Calculated properties

| Formula | System | Theory | Remark | Result |
|---|---|---|---|---|
| gaseous TiF2(NMe2)2⁺ | doublet, cation of: bis(dimethylamido)difluorotitanium | ωB97X-D3(BJ) | - | θ_N-Ti-N 97 ° |
| rutile TiO2 with 4 Sc for Ti and 4 Sb for Ti in 8 formula units | lowest arrangement found, stress-free, space group Cmmm, the ideal rutile cell's axes a ≤ b | r2SCAN+rVV10 | not checked against measurements | unit-cell dimension a 4.753 Å; lattice parameter b 4.753 Å; c-axis length 3.135 Å; V$_{cell}$/Z 35.39 Å^3; maximum absolute deviation of the lattice angles α, β, γ from 90° 2.3 ° |
| the Σ15 (5-12)[11-2] symmetric tilt grain boundary in bcc Mo | - | PBEsol + Landauer transport | the same calculation in r2SCAN missed its lab check | RA product 0.874 fΩ m²; mean probability of electron backscattering at the interface 52.4 %; area-normalised Landauer conductance, G/A 0.5997 ×10¹⁵ S/m² |
| amorphous InGaZnO$_4$ quenched at 270 K/ps | Ga atom (bonded to 4 O; 3.30 Å from the defect) at an O vacancy (charge +2; the missing O was bonded to 1 In, 1 Ga and 1 Zn; nearest metals In at 1.9 Å, Zn at 2.0 Å, Ga at 2.5 Å, Ga at 3.1 Å and Ga at 3.3 Å) | r2SCAN meta-GGA | not checked against measurements; a learned potential made the glass; without the cell's charged background, about 0.2 eV higher per unit of positive charge; with the core hole its sign may differ | Ga 1s binding energy shift in the initial-state approximation, relative to the Ga mean in the pristine film 0.29 eV; initial-state chemical shift of the Ga 1s XPS binding energy from the same atom's defect-free value 0.43 eV |
| dimer-reconstructed Si(100)-(2×1) surface with each dimer atom capped by one H | etch step (*Si)2(*SiH)SiH + HCl(g) → (*Si)2SiHCl + *SiH2 (HCl breaking the Si-Si dimer bond), lateral cell area of 1.18 nm² | r2SCAN+rVV10 | this method missed its lab check on barriers | activation energy from the adsorbed state 1.31 eV; apparent activation barrier relative to the separated reactants 1.18 eV; transition-state energy relative to the final state, E$_{TS}$ − E$_{FS}$ 2.12 eV; effective barrier, defined as the largest rise from any state to a later state 1.31 eV |
| Si substituting for Cu at the coincidence interface of Al-terminated θ-CuAl2(001) with two sheets of graphene | 1 solute atom/1.08 nm², supercell matching 3:20 surface cells, rotation θ = 15°, ε(graphene) = 3.5%, -0.4% | RPBE+D4 | the same calculation in r2SCAN missed its lab check; an idealized interface, with no sites tried inside the graphene | Rice-Wang strengthening energy per solute atom (positive = strengthening, negative = embrittling), solute remaining on the CuAl$_2$ surface -0.03 eV |
| 4H-type NaTaO$_3$ | no external stress | DFT-LDA | not checked against measurements; the 4H hexagonal cell's phonons weren't tested | E$_{rel}$ (perovskite reference) 710.9 meV per formula unit |
| orthorhombic (Pca2_1) Hf$_{0.5}$Zr$_{0.5}$O$_2$(001) ferroelectric capacitor with Mo(110) electrodes at zero bias | 8 cation planes thick, ordered alloy, bcc Mo strained to fit the film, abrupt single-domain model, polarization counted from cubic fluorite, with W in place of all the outermost cations and 1 O added for each outermost cation at its top interface, at the bottom electrode | PBEsol on r2SCAN+rVV10 geometries | the same calculation in r2SCAN+rVV10 missed its lab check; includes any change in the interface's bonding | change in electron barrier height on polarisation reversal (pointing away from the electrode minus towards it) 0.18 eV |